DFT results

Compound, Space group, Method, Remark, top zone-centre optical mode [cm-1]
orthorhombic Au4PtBa, "Cmmm, orthorhombic", DFT-r2SCAN, without LO-TO splitting, 174